First-principles data

Calculations on SrPdP in I41md, No. 109 (-1.5% strain along the [100] axis, no transverse cell relaxation) with PBEsol yield a near-Fermi-level density of states (DOS, window half-width ≈ 0.2 eV) of 0.417 states/eV per atom, a strain energy per atom of 1.903 meV per atom and a stress along the uniaxial loading direction (positive for tension) of -1.953 GPa.
With HISS, we obtain for Sr2NiAgSi6 in Amm2, No. 38 a V/N of 18 Å^3/atom.
With r2SCAN, we obtain for IrPTe in P213 a directionally averaged hole effective mass (harmonic mean) of 0.349 m₀.
With PBEsol, we obtain for BaZnGa in P4/nmm, No. 129 a mass density of 5.793 g/cm³, an average nearest-neighbor distance of 2.876 angstrom, a length of lattice vector a of 4.508 angstrom, a length of lattice vector c of 7.686 angstrom and a mean distance between the zinc site and the 4 closest atoms of 2.637 angstrom.